Simulation summary

When Ga5SeS4 (space group Immm) is calculated with HSE06, the DOS near EF (about ±0.2 eV) is 0.341 states/eV per atom. We ran r2SCAN on TiCoCu (space group I4mm) (at 5 GPa) and found that its DOS near EF (about ±0.2 eV) is 0.606 states/eV per atom, its mean Fermi speed is 2.681 10⁵ m/s, its spin polarisation near the Fermi level is -46.08 % and its maximum spin magnetic moment on a single atom is 1.202 μ_B.